At the DFT (PBE) level, PdNi3Ge2Si2 (Pm, monoclinic) (-3% uniaxial deformation along [100]) shows a density of states within about 0.2 eV of the Fermi level of 0.317 states/eV per atom, an energy relative to the unstrained cell of 6.836 meV/atom and a uniaxial stress, positive in tension of -4.872 GPa.
At the rev-vdW-DF2 level, Ti2WAl5 (Pmm2, orthorhombic) shows a density of states within about 0.2 eV of the Fermi level of 0.570 states/eV per atom.
According to r2SCAN meta-GGA, BaFe2SnO6 (P4/mmm, tetragonal) has a density of states within about 0.2 eV of the Fermi level of 0.367 states/eV per atom, a spin polarisation near the Fermi level of 29.11 % and a largest spin moment on one atom of 3.294 μB.
According to LAK, Ru2Nb3C2N3 (Amm2, orthorhombic) has a density of states within about 0.2 eV of the Fermi level of 0.443 states/eV per atom.
At the r2SCAN meta-GGA level, CuGaO2 (P4mm) shows a density of states within about 0.2 eV of the Fermi level of 0.344 states/eV per atom and a mean Fermi velocity of 5.311 10⁵ m/s.
According to DFT (PBEsol), Nb2AlC MAX phase (P = 6 GPa) has a density of states within about 0.2 eV of the Fermi level of 0.386 states/eV per atom.
At the WC level, ordered Hf1.5Ti1.5C2 (P3m1, trigonal) (P = 8 GPa) shows a density of states within about 0.2 eV of the Fermi level of 0.413 states/eV per atom.
According to DFT-LDA, ordered GaP0.5Sb0.5 (R3m, rhombohedral) has a density of states within about 0.2 eV of the Fermi level of 0.053 states/eV per atom.
At the DFT (PBEsol) level, cubic perovskite SrNbO3 (Pm-3m, cubic) (remark: doubtful) shows a density of states within about 0.2 eV of the Fermi level of 0.236 states/eV per atom.
At the optB88-vdW level, NbSSe (P6_3mc, hexagonal) shows a density of states within about 0.2 eV of the Fermi level of 0.968 states/eV per atom.
According to DFT (PBE), Pt2Mo-type MoNi2 (Immm) (+1% biaxial strain in the (001) plane) has a density of states within about 0.2 eV of the Fermi level of 0.747 states/eV per atom, a mean Fermi velocity of 3.777 10⁵ m/s, an energy relative to the unstrained cell of 3.106 meV/atom and a mean in-plane stress, positive in tension of 3.994 GPa.
According to r2SCAN meta-GGA, a two-dimensional structure of TiSnSe4 has a density of states within about 0.2 eV of the Fermi level of 0.188 states/eV per atom.
According to DFT (PBE), Cu3ZnO4 (Cmmm, orthorhombic) has a density of states within about 0.2 eV of the Fermi level of 0.864 states/eV per atom and a largest spin moment on one atom of 0.000 μB.
At the DFT (PBEsol) level, HfWN2 (P-6m2) (+1.5% uniaxial strain along [1-100]) shows a density of states within about 0.2 eV of the Fermi level of 0.341 states/eV per atom, an energy relative to the unstrained cell of 1.662 meV/atom and a uniaxial stress, positive in tension of 3.816 GPa.
At the DFT (PBEsol) level, CoPtNi2Si4 (Pm) (-0.8% uniaxial strain along [100]) shows a density of states within about 0.2 eV of the Fermi level of 0.278 states/eV per atom, an energy relative to the unstrained cell of 0.270 meV/atom and a uniaxial stress, positive in tension of -1.185 GPa.
At the DFT (PBEsol) level, PbSi3C2Ge2 (Cmm2, orthorhombic) shows a density of states within about 0.2 eV of the Fermi level of 0.269 states/eV per atom.